Computed values

| compound | case | theory | remark | Fermi contact term of the ⁶⁹Ga nucleus [MHz] | smallest-magnitude ⁶⁹Ga A-tensor principal value [MHz] | ⁶⁹Ga hyperfine coupling Ayy (intermediate-magnitude principal value) [MHz] | principal value of A(⁶⁹Ga) with the largest magnitude [MHz] |
|---|---|---|---|---|---|---|---|
| amorphous InGaZnO4 (cooled at 3 K/ps) | Ga atom (neighbours O at 1.80, 1.82 and 1.83 Å; nearest metal Ga at 2.59 Å; 1.74 Å from the defect) at an O vacancy holding one H (charge 0; as H on metal; the missing O was bonded to 3 Ga; nearest metals Ga at 1.7 Å, Ga at 1.9 Å, Ga at 2.2 Å, Ga at 3.0 Å and Zn at 3.4 Å) | LAK on r²SCAN geometries | not checked against measurements; a learned potential made the glass; the isotropic part lacks core polarization; this form is never the stable one in HSE06 | 547 | 490 | 495 | 654 |
| amorphous indium gallium oxide with an atomic In:Ga ratio of 1:2 | Ga atom (neighbours O at 1.83, 1.83 and 1.91 Å; nearest metal Ga at 2.68 Å; 4.28 Å from the defect) with the most spin in its sphere at an O vacancy holding one H (charge 0; as H on metal; the missing O was bonded to 4 Ga; nearest metals Ga at 1.7 Å, Ga at 2.0 Å, Ga at 2.1 Å, Ga at 2.1 Å and Ga at 3.3 Å) | LAK on r²SCAN geometries | not checked against measurements; a learned potential made the glass; the isotropic part lacks core polarization; this form is never the stable one in HSE06 | 1579 | 1504 | 1509 | 1723 |
| a-InGaZnO (In:Ga:Zn = 1:2:1) | Ga atom (neighbours O at 1.84, 1.88, 1.88 and 1.93 Å; nearest metal Ga at 2.85 Å; 2.32 Å from the defect) at an O vacancy holding one H (charge 0; as H on metal; the missing O was bonded to 1 In and 2 Ga; nearest metals Ga at 1.8 Å, Ga at 2.3 Å, Ga at 3.1 Å, In at 3.4 Å and Ga at 3.5 Å) | LAK on r²SCAN geometries | not checked against measurements; a learned potential made the glass; the isotropic part lacks core polarization; this form is never the stable one in HSE06 | 51.0 | 48.4 | 49.3 | 55.3 |
| amorphous Ga-Zn oxide (Ga:Zn = 1:1) | Ga atom (neighbours O at 1.86, 1.91 and 1.96 Å; H at 2.02 Å; nearest metal Zn at 2.75 Å; 1.68 Å from the defect) with the most spin in its sphere at an O vacancy holding one H (charge 0; as H on metal; the missing O was bonded to 2 Ga and 2 Zn; nearest metals Ga at 1.7 Å, Ga at 1.9 Å, Zn at 2.2 Å, Zn at 2.4 Å and Zn at 3.5 Å) | LAK on r²SCAN geometries | not checked against measurements; a learned potential made the glass; the isotropic part lacks core polarization; this form is never the stable one in HSE06 | 2198 | 2129 | 2133 | 2333 |
| a-InGaZnO (In:Ga:Zn = 2:3:1) | Ga atom (neighbours O at 1.84, 1.87 and 1.98 Å; nearest metal Zn at 2.62 Å; 2.44 Å from the defect) with the most spin in its sphere at an O vacancy holding one H (charge 0; as H on metal; the missing O was bonded to 3 In; nearest metals In at 2.0 Å, In at 2.1 Å, Ga at 2.4 Å, In at 2.6 Å and Ga at 3.1 Å) | HSE06 on r²SCAN geometries | not checked against measurements; a learned potential made the glass; it may ionize in a larger cell; this method's Ga and In couplings were 30 to 70% too small in two measured radicals; the isotropic part lacks core polarization; this form is never the stable one in HSE06 | 2889 | 2810 | 2814 | 3044 |
| amorphous indium gallium oxide with an atomic In:Ga ratio of 1:5 | Ga atom (neighbours O at 1.83, 1.85, 1.89 and 1.97 Å; nearest metal Ga at 2.99 Å; 4.15 Å from the defect) at an O vacancy holding one H (charge 0; as H on metal; the missing O was bonded to 1 In and 2 Ga; nearest metals Ga at 1.9 Å, In at 2.2 Å, Ga at 2.3 Å, Ga at 3.1 Å and Ga at 3.5 Å) | HSE06 on r²SCAN geometries | not checked against measurements; a learned potential made the glass; this method's Ga and In couplings were 30 to 70% too small in two measured radicals; the isotropic part lacks core polarization; this form is never the stable one in HSE06 | 412 | 389 | 391 | 455 |
| amorphous Ga-Zn oxide (Ga:Zn = 5:1) | Ga atom (neighbours O at 1.87, 1.88, 1.90, 1.95 and 2.18 Å; nearest metal Ga at 2.91 Å; 6.79 Å from the defect) at an O vacancy (charge +1; the missing O was bonded to 4 Ga; nearest metals Ga at 1.8 Å, Ga at 2.0 Å, Ga at 2.2 Å, Ga at 2.4 Å and Ga at 3.0 Å) | HSE06 on r²SCAN geometries | not checked against measurements; a learned potential made the glass; this method's Ga and In couplings were 30 to 70% too small in two measured radicals; the isotropic part lacks core polarization; this form is never the stable one in HSE06 | 100 | 97.0 | 97.0 | 106 |
| am-Ga2O3 | Ga atom (neighbours O at 1.80, 1.82, 1.83 and 1.85 Å; nearest metal Ga at 3.00 Å; 4.55 Å from the defect) at an O vacancy holding one H (charge 0; as H on metal; the missing O was bonded to 3 Ga; nearest metals Ga at 1.6 Å, Ga at 1.8 Å, Ga at 2.3 Å, Ga at 3.3 Å and Ga at 3.7 Å) | r2SCAN meta-GGA | not checked against measurements; a learned potential made the glass; this method's Ga and In couplings were 30 to 70% too small in two measured radicals; the isotropic part lacks core polarization; this form is never the stable one in HSE06 | 112 | 108 | 108 | 119 |